| crystal | case | method | remark | result |
|---|---|---|---|---|
| bare W(110) | reaction MoO2(acac)2 → MoO(acac)2* + O* (MoO2(acac)2 = bis(acetylacetonato)dioxomolybdenum) at a full inhibitor layer of (dimethylamino)trimethylsilane (bound by SiMe3(NMe2) → SiC5H14N* + ½ H2; 2.0 per nm²), 1.48 nm² cell, gas at 10 Pa | transition-state theory on rev-vdW-DF2//r²SCAN+rVV10 | not checked against measurements; the inhibitors move aside, over an unknown barrier; with estimated vibrations | Arrhenius activation energy E<sub>a</sub> with the adsorbed state as initial state, T = 250 °C 0.90 eV; lg(k/s⁻¹) for the reaction starting from the adsorbed state, 250 °C 4.8; log10 of the back-reaction rate constant in s⁻¹ at 250 °C -0.2; log10 of the probability of reaction per gas-surface collision at 250 °C 0.0 |
| bare TiN(100) | reaction Ru(EtCp)(NC4H4) → Ru(EtCp)* + NC4H4* (Ru(EtCp)(NC4H4) = (ethylcyclopentadienyl)(pyrrolyl)ruthenium), 1.16 nm² cell | rev-vdW-DF2//r²SCAN+rVV10 | r2SCAN+rVV10 missed its lab check on barriers; a higher saddle may lie on the way; a lower, reacted state exists; an approximate top, which may be no true saddle | E<sub>a</sub> from the adsorbed state 1.14 eV |
| clean Ru(0001) | (tert-butylimido)tris(dimethylamido)tantalum adsorbed on a full inhibitor layer of butanethiol (bound by BuSH → C4H9S* + ½ H2; 5.7 per nm²), in-plane cell area 1.57 nm² | rev-vdW-DF2//r²SCAN+rVV10 | not checked against measurements | molecular adsorption energy (negative if bound) -0.65 eV |
| amorphous WO3 with 4.1 OH per nm² (a model of tungsten's native oxide) | reaction Mo(PhEt)2 → Mo(PhEt)* + PhEt (Mo(PhEt)2 = bis(ethylbenzene)molybdenum), 1.46 nm² cell | rev-vdW-DF2//r²SCAN+rVV10 | r2SCAN+rVV10 missed its lab check on barriers; a lower path may exist; from a constrained structure, not a true saddle; its electronic state is in doubt; one patch of a glass that a learned potential made | saddle-point energy relative to the isolated reactants -0.46 eV |
| (101) face of α-cristobalite (SiO<sub>2</sub>) bearing 4.9 silicon–hydrogen bonds per square nanometer | reaction Si-H* + Ru(PhEt)(Et-chd) → Si-Ru(PhEt)(Et-chd·H)* (Ru(PhEt)(Et-chd) = (1-ethyl-1,4-cyclohexadiene)(ethylbenzene)ruthenium), 1.63 nm² surface unit cell, gas-phase pressure of 10 Pa | transition-state theory on ωB97M-V//r²SCAN+rVV10 | r2SCAN+rVV10 missed its lab check on sticking probabilities; a lower path may exist; the product can fall back, so it assumes a further step that takes 1 s; with estimated vibrations | log10 of the site-normalized net reaction rate in s⁻¹ at 150 °C, with competing channels neglected -14.9; log10 of the site-normalized net reaction rate in s⁻¹ at 250 °C, with competing channels neglected -12.1; log10 of the site-normalized net reaction rate in s⁻¹ at 350 °C, with competing channels neglected -10.3; log10 of the site-normalized net reaction rate in s⁻¹ at 450 °C, with competing channels neglected -9.5 |
| amorphous MoO<sub>3</sub> with an OH density of 4.1 nm⁻², as a model of native Mo oxide | reaction O-H* + Ru(EtCp)(dmpd) → O-Ru(EtCp)* + Hdmpd (Ru(EtCp)(dmpd) = (2,4-dimethylpentadienyl)(ethylcyclopentadienyl)ruthenium), 1.46 nm² surface unit cell, gas-phase pressure of 10 Pa | transition-state theory on r²SCAN+rVV10 | this method missed its lab check on sticking probabilities; an electron probably moves on adsorption; an upper limit; from a constrained structure, not a true saddle; its electronic state is in doubt; one patch of a glass that a learned potential made; the adsorbed molecule is an ion; with estimated vibrations | log10 of the site-normalized net reaction rate in s⁻¹ at 150 °C, with competing channels neglected -1.9; log10 of the site-normalized net reaction rate in s⁻¹ at 250 °C, with competing channels neglected 0.7; log10 of the site-normalized net reaction rate in s⁻¹ at 350 °C, with competing channels neglected 1.9; log10 of the site-normalized net reaction rate in s⁻¹ at 450 °C, with competing channels neglected 1.5 |
| clean Cu(111) | reaction Ru(chd)(CO)3 → Ru(chd)(CO)2* + CO* (Ru(chd)(CO)3 = tricarbonyl(1,3-cyclohexadiene)ruthenium) at a full inhibitor layer of 3-hexyne (bound by hexyne → C6H9* + ½ H2; 2.7 per nm²), less one molecule per cell,, 1.48 nm² surface unit cell, gas-phase pressure of 10 Pa | transition-state theory on rev-vdW-DF2//r²SCAN+rVV10 | not checked against measurements; the inhibitors move aside, over an unknown barrier; with estimated vibrations | Arrhenius activation energy E<sub>a</sub> with the adsorbed state as initial state, T = 250 °C 0.56 eV; lg(k/s⁻¹) for the reaction starting from the adsorbed state, 250 °C 7.1; log10 of the back-reaction rate constant in s⁻¹ at 250 °C 6.2; log10 of the one-way (forward) rate per site in s⁻¹ at 250 °C, with no reverse reaction -1.1 |
| amorphous HfO2 with 6.7 F per nm² | reaction F* + HfCp(NMe2)3 → NMe2* + Hf(C5H5)F(NMe2)2 (HfCp(NMe2)3 = (cyclopentadienyl)tris(dimethylamido)hafnium), 1.19 nm² cell, gas at 10 Pa | transition-state theory on optB88-vdW//r²SCAN+rVV10 | r2SCAN+rVV10 missed its lab check on sticking probabilities; one patch of a glass that a learned potential made; the saddle may be that of another motion; the slab has a lower form | log10 of the site-normalized net reaction rate in s⁻¹ at 150 °C, with competing channels neglected 1.2; log10 of the site-normalized net reaction rate in s⁻¹ at 250 °C, with competing channels neglected 4.0; log10 of the site-normalized net reaction rate in s⁻¹ at 350 °C, with competing channels neglected 4.0; log10 of the site-normalized net reaction rate in s⁻¹ at 450 °C, with competing channels neglected 3.8 |
| (2×1) oxygen-covered Mo(110) surface (½ ML in threefold sites) | RuO4 adsorbed, in-plane cell area 1.12 nm² | r²SCAN+rVV10 | a bond of the adsorbed molecule is much longer than in the gas; includes a rearrangement of the surface | shortest distance from the molecule's Ru to the surface's Mo 2.78 Å |
| amorphous Al<sub>2</sub>O<sub>3</sub> with 7.2 OH per 100 Å² of surface | reaction MoCl5 → MoCl4* + Cl* at a full inhibitor layer of FC6H4NH2 (bound by FC6H4NH2 + OH* → C6H5NF* + H2O; 3.6 per nm²), less one molecule per cell,, in-plane cell area 1.11 nm² | rev-vdW-DF2//r²SCAN+rVV10 | not checked against measurements; in the adsorbed product the ligand only bridges to the surface; one patch of a glass that a learned potential made; the slab has a lower form | ΔE<sub>rxn</sub> (separated reactants → adsorbed products) -1.04 eV |
| amorphous Ta2O5 with 4.7 OH per nm² | reaction Mo(MeCp)(CO)2(NO) → Mo(CO)2(NO)* + MeCp* (Mo(MeCp)(CO)2(NO) = dicarbonyl(methylcyclopentadienyl)(nitrosyl)molybdenum), 1.27 nm² cell, gas at 10 Pa | transition-state theory on HSE06-D3(BJ)//r²SCAN+rVV10 | r2SCAN+rVV10 missed its lab check on sticking probabilities; one patch of a glass that a learned potential made; the product can fall back, so it assumes a further step that takes 1 s; the saddle may be that of another motion; the slab has a lower form; with estimated vibrations | log10 of the site-normalized net reaction rate in s⁻¹ at 150 °C, with competing channels neglected -10.9; log10 of the site-normalized net reaction rate in s⁻¹ at 250 °C, with competing channels neglected -9.9; log10 of the site-normalized net reaction rate in s⁻¹ at 350 °C, with competing channels neglected -10.6; log10 of the site-normalized net reaction rate in s⁻¹ at 450 °C, with competing channels neglected -11.2 |
| bare cubic TaN(100), distorted | bis(ethylbenzene)molybdenum adsorbed, 1.54 nm² cell | r²SCAN+rVV10 | a structure isn't fully relaxed; the adsorbed molecule has a nearly broken bond; the ideal slab's distortion is peculiar to this cell | change in the cell's dipole moment on adsorption (positive if its positive end points outward) 0.18 e Å; work-function shift on adsorption -0.25 eV; ZPVE contribution to the adsorption energy -0.05 eV; adsorption entropy ΔS<sub>ads</sub> at 250 °C and 1 bar, harmonic approximation -215 J/(mol K) |